* beta-gallium sesquioxide, V_O-V_O pair, on O bonded to 3 Ga at 1.87 Å on average and O bonded to 3 Ga at 1.87 Å on average, magnetization 1 μB per cell at charge +1 and 0 μB per cell at charge 0, not the lowest-energy form at charge +1: hybrid DFT (HSE06) (remark: one charge is never the lowest (negative U); such energies were too low in their lab check) vertical emission energy if radiative (electron capture at charge +1) 0.88 eV, vertical photoionization energy (electron release from charge 0) 3.44 eV
* H2PO4⁻-assisted hydrolysis of the Si–O bond in Si(OSiH3)2F-OSiH3 (SiO2 cluster model) in aqueous solution, 3 added explicit waters, c(etchant) = 1 mol/L, along the associative path: ωB97M-V/SMD//B3LYP-D4 (remark: this method missed its lab check) Gibbs energy of the reactant complex relative to the separated reactants (25 °C) 25.2 kJ/mol, Gibbs energy of the first transition state relative to the separated reactants (Si-O forms, 25 °C) 47.5 kJ/mol, Gibbs energy of the first intermediate relative to the separated reactants (adduct, 25 °C) 38.6 kJ/mol, Gibbs energy of the second transition state relative to the separated reactants (H transfer, 25 °C) 40.7 kJ/mol, Gibbs energy of the second intermediate relative to the separated reactants (adduct, 25 °C) 37.1 kJ/mol, Gibbs energy of the third intermediate relative to the separated reactants (adduct, 25 °C) 48.7 kJ/mol
* gaseous InMe(OCH2CF3), name: methyl(2,2,2-trifluoroethoxo)indium: ωB97M-V//ωB97X-D3(BJ) (remark: not checked against measurements) adiabatic electron affinity 2.10 eV
* reaction Mo(NH2)(Cp)* → MoCp(NH)* + H* on Mo/N-terminated β-Mo2N(001): rev-vdW-DF2 (remark: this method puts whole depositions too far uphill) reaction energy (each species adsorbed separately) -0.32 eV
* gas-phase reaction CH3C(CH3)O → CH3CO + CH3: rev-vdW-DF2//PBE0-D3(BJ) reaction enthalpy at 298 K 343.4 kJ/mol
* dissociation of V(OH)4⁺ into V(OH)3 and OH⁺ in the gas phase: ωB97M-V//ωB97X-D3(BJ) (remark: not checked against measurements) dissociation energy at 0 K 8.62 eV
* wurtzite AlN with Hf on 6.25% of the cation sites and compensating vacancies on 2.08% of the cation sites, stress-free, one quasi-random Al44Hf3N48 cell, uniform polarization reversal through the layered hexagonal structure: DFT (r2SCAN) (remark: the same calculation in r2SCAN+rVV10 missed its lab check; real films switch at far lower fields) intrinsic coercive field from the path's steepest slope (forward) 25.2 MV/cm, intrinsic coercive field from the path's steepest slope (backward) 24.9 MV/cm
* gas-phase dissociation GaBr3(thf)⁻ (in loosely held pieces) → GaBr2(thf) + Br⁻, thf: tetrahydrofuran: ωB97M-V//ωB97X-D3(BJ) (remark: not checked against measurements) dissociation energy at 0 K 1.69 eV
* Ga-doped wurtzite Al0.67Sc0.33N with Ga on 16.7% of cation sites, (0001) layer under equibiaxial strain of -3%, one Al24Sc16Ga8N48 special quasi-random cell, domain-wall-free polarity inversion through the h-BN-like layered structure: r2SCAN+rVV10 spontaneous polarization (half the charge switched along c) 130.3 μC/cm², mean travel of the anions relative to the cations 1.272 Å, effective charge of an anion over its travel -2.90 e
* gas-phase dissociative ionization e⁻ + AsMe2(iPr) → AsMe(iPr)⁺ + CH3 + 2 e⁻: B2GP-PLYP-D3(BJ)//ωB97X-D3(BJ) (remark: not checked against measurements) thermochemical threshold energy at 0 K 10.09 eV
* second transition structure along the aqueous reaction pathway for F⁻-mediated Si–O scission in SiO2 modeled as a Si(OH)3-OSiH3 cluster, 4 further explicit waters, etchant at 1 mol/L, associative path; at this point: Si-O breaks: ωB97M-V/SMD//B3LYP-D4 Si-O Wiberg bond order (bond to the leaving group) 0.20, intrinsic atomic orbital charge on the central Si 1.95 e, intrinsic atomic orbital charge on the leaving O -1.05 e
* BaPtSb in P-6m2, r2SCAN structure: r2SCAN + spin-orbit coupling (remark: without dispersion, so weakly bound layers or chains may lie too far apart) mean Fermi velocity 6.62 ×10⁵ m/s
* antiparallel bilayer of H-WTe2 on H-MoTe2 in AbA AcA stacking, stacking written from the bottom layer up, anion sites capitalized, lattice mismatch fully accommodated by strain: DFT-LDA (remark: not checked against measurements) energy relative to AbA BaB stacking 105.49 meV per unit cell, interlayer spacing between the facing atomic planes 4.150 Å, electrostatic potential step (vacuum above minus below) 19.0 mV
* Ti-site co-substituted SrTiO3 perovskite (1 Mg + 2 Ta, 8-f.u. cell), minimum-energy configuration among those sampled, fully optimized, P1 symmetry, a ≤ b ≤ c in pseudocubic notation: PBEsol on r2SCAN+rVV10 geometries (remark: not checked against measurements; its symmetry isn't settled) mean Born effective charge of Sr along a 2.53 e, mean Born effective charge of Sr along b 2.53 e, mean Born effective charge of Sr along c 2.62 e, mean Born effective charge of Mg along a 2.59 e, mean Born effective charge of Mg along b 2.59 e, mean Born effective charge of Mg along c 2.72 e
* elementary step CHCHCCHCHO* + O* → CHCHCCHCO* + OH* on Cu(111): RPBE//rev-vdW-DF2 (remark: not checked against measurements) reaction energy (each species adsorbed separately) -0.06 eV
* Al_Hf substitution in the TaN(001)/amorphous HfO2/TaN(001) sandwich, 8.9 angstrom from the electrode's outer atomic plane at interface no. 2, inside non-crystalline HfO2, bonding partners 6 O, 8.0×10¹³ per square centimetre: LAK (remark: one site in one model; the defect moves or rebonds away from this site) number of Bader electrons that the electrode gains from the defect -0.04, Bader charge of the Al atom 2.59 e
* pair of neutral He and Rb atoms in vacuum, lowest-energy electronic solution found, head-on encounter, energy as ECM: scalar-relativistic MP2 (remark: not checked against measurements) distance of closest approach (at 1 eV) 1.967 Å, distance of closest approach (at 3 eV) 1.644 Å, distance of closest approach (at 10 eV) 1.292 Å, distance of closest approach (at 30 eV) 0.955 Å, distance of closest approach (at 100 eV) 0.642 Å, distance of closest approach (at 300 eV) 0.4295 Å
* 4H-carborundum in P63mc, hexagonal, P_C-H_i pair, 4H polytype, charge +1, spin 1/2, on the hexagonal site of C, about Cs symmetry, nucleus: Si with 3 C at 1.85 Å and 1 P at 2.15 Å, 2.48 Å from the atom with the most spin, mean of 2 alike: PBEsol on HSE06 geometries (remark: this charge is never the stable one) net spin on the atom (in its Voronoi cell) 0.015 electrons
* hydroxylated α-quartz SiO2(0001) (9.7 geminal silanols/nm²), ordered monolayer of the silanetriol C12H25F3O3Si (O-H* + R-Si(OH)3 → O-Si(OH)2R* + H2O, R = 12,12,12-trifluorododecyl), molecules packed at 3.25 per nm², 2 to a cell: rev-vdW-DF2 (remark: this kind of calculation missed its lab check; such changes were mostly too negative; the silanes aren't cross-linked) change in work function on coating (the step in the vacuum level, with no band bending) 1.32 eV
* perovskite cell of 8 SrTiO3 units with 4 of its strontium atoms replaced by calcium, one quasi-random cell, (110) film at -2% biaxial strain, space group Pm: r2SCAN+rVV10 (remark: not checked against measurements; for one orientation of the dopants) mean in-plane stress (positive if tensile) -7.1 GPa
* SiGe (F-43m) with Bi on 0.926% of the Ge sites (2.2×10²⁰ cm⁻³), ordered alloy, periodic array of neutral dopants, at the undoped r2SCAN lattice, no spin-orbit coupling: DFT (r2SCAN) (remark: not checked against measurements) Fermi level above the conduction band edge (undoped host with as many electrons in jellium) 0.105 eV
* gas-phase dissociative ionization e⁻ + LaH(vinyl)2 → LaH(vinyl)⁺ + C2H3 + 2 e⁻: B2GP-PLYP-D3(BJ)//ωB97X-D3(BJ) (remark: not checked against measurements) thermochemical threshold energy at 0 K 8.60 eV
* Si(110), with one H on each top Si atom, B2H6 adsorbed, 1.25 nm² cell, gas at 10 Pa: transition-state theory on optB88-vdW//r2SCAN+rVV10 (remark: not checked against measurements) log10 of the equilibrium fractional coverage by the intact molecule, ignoring reactions (250 °C) -8.1
* protolytic elimination of H2 from AlH(CH3)2 + N2H4 to form Al(NH2NH)(CH3)2 in the gas phase: ωB97M-V//ωB97X-D3(BJ) Eckart tunneling factor at the highest transition state (100 °C) 1.6, Eckart tunneling factor at the highest transition state (200 °C) 1.4, Eckart tunneling factor at the highest transition state (300 °C) 1.3, Eckart tunneling factor at the highest transition state (400 °C) 1.2